DFT results

## non-crystalline Ta2O5 carrying 4.7 OH per nm² of surface, N atom (in C12H29N3Ta; bonded to C and Ta) of the adsorbed product of the step O-H* + Ta(NtBu)(NEt2)3 → O-Ta(NtBu)(NEt2)2* + HNEt2, surface concentration Γ = 0.79 nm⁻²
r2SCAN+rVV10 results
remark: one small patch, and a learned potential made the glass; the surface is metastable, as it has a lower form; the product may have lower forms
bonded N–C distance: 1.44 angstrom
bonded N–Ta distance: 1.80 angstrom
vertical distance above the highest heavy atom of the adsorbate-free surface: 0.3 angstrom

## clean β-Ga2O3(010) surface, N atom (in C2H6N; bonded to 2 C, and to 2 Ga of the surface) of reacted SiMe2(NMe2)2 (split into C4H12NSi (on Ga and O) and C2H6N (on Ga)), surface concentration Γ = 0.73 nm⁻²
r2SCAN+rVV10 results
remark: the surface is metastable, as it has a lower form; other products may be lower
bonded N–C distance: 1.49 angstrom
min. N-Ga bond length (to surface): 2.01 angstrom
maximum N–Ga bond distance to the substrate: 2.05 angstrom
vertical distance above the highest heavy atom of the adsorbate-free surface: 1.3 angstrom

## α-cristobalite SiO2(101) with 4.9 Q³ silanols/nm², N atom (in C4H13N2OSi; bonded to 2 C and Si; one of 2 alike) of the adsorbed product of the step O-SiH(NMe2)2* + H2O2 → O-Si(NMe2)2(OH)* + H2O (earlier: SiH(NMe2)3 binds at O-H and loses NMe2 as HNMe2), surface concentration Γ = 0.61 nm⁻²
r2SCAN+rVV10 results
remark: the product may have lower forms
bonded N–C distance: 1.45 angstrom
bonded N–Si distance: 1.69 angstrom
vertical distance above the highest heavy atom of the adsorbate-free surface: 2.6 angstrom

## 4H-SiC, Ti_Si–N_i, 4H polytype, charge state +2, point group Cs
HSE06 at r2SCAN's lattice results
d(N–C) at the defect: 1.252 angstrom